First-principles data

Formula, Symmetry, System, Method, Remark, Principal ²⁷Al hyperfine coupling of smallest magnitude [MHz], Intermediate-magnitude principal component of A(²⁷Al) [MHz], Largest-magnitude principal component of A(²⁷Al) [MHz]
θ-Al2O3, C2/m, "Hf on Al's site next to Mg on Al's site, charge -1, spin 1/2, on the Al site with 6 O at a mean 1.93 Å and the Al site with 6 O at a mean 1.93 Å, about C1 symmetry, nucleus: Al with 4 O at 1.75 to 1.80 Å, 3.01 Å from the atom with the most spin", HSE06, the isotropic part lacks core polarization, 8.97, 9.88, 27.4
aluminum nitride, -, "Ti incorporated on the Al sublattice next to Y incorporated on the Al sublattice (Ti_Al–Y_Al), charge 0, spin 1/2, about Cs symmetry, nucleus: Al with 4 N at 1.87 to 1.91 Å, 2.95 Å from the atom with the most spin, mean of 2 alike", HSE06, the isotropic part lacks core polarization, 2.04, 2.38, 3.99